| crystal | case | functional | remark | result |
|---|---|---|---|---|
| amorphous ternary oxide containing gallium and zinc in a mole ratio of 2 to 1 | Ga atom (bonded to 5 O; 3.48 Å from the defect) at interstitial H (charge -1; as H on metal; nearest metals Zn at 1.6 Å, Zn at 1.7 Å, Zn at 2.8 Å, Ga at 3.0 Å and Zn at 3.1 Å) | r²SCAN | not checked against measurements; a learned potential made the glass; usually not the lowest form at this charge; without the cell's charged background, about 0.2 eV higher per unit of positive charge; with the core hole its sign may differ | initial-state Ga 1s core-level binding energy shift relative to the Ga average in the defect-free film -0.33 eV; Ga 1s binding energy shift in the initial-state approximation, relative to the same atom without the defect -0.13 eV |
| amorphous Ga-Zn oxide (Ga:Zn = 1:1) | Ga atom (bonded to 4 O; 2.96 Å from the defect) at interstitial H (charge -1; as a hydroxyl; nearest metals Zn at 2.6 Å, Ga at 2.6 Å, Zn at 2.7 Å, Zn at 2.8 Å and Ga at 2.9 Å) | r²SCAN | not checked against measurements; a learned potential made the glass; metals trap two of the electrons; without the cell's charged background, about 0.2 eV higher per unit of positive charge; with the core hole its sign may differ | initial-state Ga 1s core-level binding energy shift relative to the Ga average in the defect-free film -0.39 eV; Ga 1s binding energy shift in the initial-state approximation, relative to the same atom without the defect 0.01 eV |
| amorphous ternary oxide containing gallium and zinc in a mole ratio of 5 to 1 | Ga atom (bonded to 4 O; 3.14 Å from the defect) at an O vacancy with one H 2.0 Å away (charge -1; as H on metal; the missing O was bonded to 3 Ga; the metals nearest to the vacant site are Ga at 1.2 Å, Ga at 1.5 Å, Ga at 2.9 Å, Ga at 3.3 Å and Ga at 3.5 Å) | r²SCAN | not checked against measurements; a learned potential made the glass; metals trap two of the electrons; includes a lasting rearrangement of the glass; without the cell's charged background, about 0.2 eV higher per unit of positive charge; with the core hole its sign may differ | initial-state Ga 1s core-level binding energy shift relative to the Ga average in the defect-free film 0.61 eV; Ga 1s binding energy shift in the initial-state approximation, relative to the same atom without the defect 0.47 eV |
| amorphous ternary oxide containing indium and gallium in a mole ratio of 1 to 1 | Ga atom (neighbours O at 1.88, 1.93, 1.95, 1.98 and 2.06 Å; nearest metal Ga at 2.93 Å), sample 8, generated by quenching, no defect introduced | r²SCAN | not checked against measurements; a learned potential made the glass | initial-state Ga 1s core-level binding energy shift relative to the Ga average in the defect-free film -0.37 eV |
| amorphous In-Ga oxide (In:Ga = 1:5) | Ga atom (bonded to 4 O; 3.89 Å from the defect) at an O vacancy holding one H (charge -1; as H on metal; the missing O was bonded to 3 Ga; nearest metals Ga at 1.9 Å, Ga at 2.1 Å, Ga at 2.2 Å, Ga at 3.2 Å and Ga at 3.3 Å) | r²SCAN | not checked against measurements; a learned potential made the glass; metals trap two of the electrons, and in HSE06 such forms are almost never as stable as charge +1; without the cell's charged background, about 0.2 eV higher per unit of positive charge; with the core hole its sign may differ | initial-state Ga 1s core-level binding energy shift relative to the Ga average in the defect-free film -0.27 eV; Ga 1s binding energy shift in the initial-state approximation, relative to the same atom without the defect -0.02 eV |
| InGaZnO4 in the amorphous phase | Ga atom (neighbours O at 1.90, 1.90, 1.94 and 2.03 Å; H at 1.66 Å; nearest metal Ga at 2.82 Å; 1.66 Å from the defect) at an O vacancy holding one H (charge -1; as H on metal; the missing O was bonded to 2 Ga and 1 Zn; nearest metals Ga at 1.4 Å, Zn at 1.9 Å, Ga at 2.3 Å, Ga at 3.0 Å and Zn at 3.4 Å) | r²SCAN | not checked against measurements; a learned potential made the glass; it may ionize in a larger cell; metals trap two of the electrons, and in HSE06 such forms are almost never as stable as charge +1; without the cell's charged background, about 0.2 eV higher per unit of positive charge; with the core hole its sign may differ | initial-state Ga 1s core-level binding energy shift relative to the Ga average in the defect-free film -0.01 eV; Ga 1s binding energy shift in the initial-state approximation, relative to the same atom without the defect -0.16 eV |
| Ga2O3 in the amorphous phase | Ga atom (neighbours O at 1.84, 1.86, 1.90 and 1.93 Å; nearest metal Ga at 2.84 Å; 2.55 Å from the defect) at an O vacancy (charge +2; the missing O was bonded to 3 Ga; nearest metals Ga at 2.3 Å, Ga at 2.3 Å, Ga at 2.5 Å, Ga at 3.1 Å and Ga at 3.1 Å) | r²SCAN | not checked against measurements; a learned potential made the glass; without the cell's charged background, about 0.2 eV higher per unit of positive charge; with the core hole its sign may differ | initial-state Ga 1s core-level binding energy shift relative to the Ga average in the defect-free film 0.67 eV; Ga 1s binding energy shift in the initial-state approximation, relative to the same atom without the defect 0.94 eV |
| amorphous ternary oxide containing indium and gallium in a mole ratio of 2 to 1 | Ga atom (bonded to 4 O; 3.93 Å from the defect) at interstitial H (charge +1; as a hydroxyl; nearest metals In at 2.3 Å, In at 2.5 Å, In at 2.8 Å, In at 2.8 Å and In at 2.8 Å) | r²SCAN | not checked against measurements; a learned potential made the glass; without the cell's charged background, about 0.2 eV higher per unit of positive charge; with the core hole its sign may differ | initial-state Ga 1s core-level binding energy shift relative to the Ga average in the defect-free film -0.27 eV; Ga 1s binding energy shift in the initial-state approximation, relative to the same atom without the defect -0.07 eV |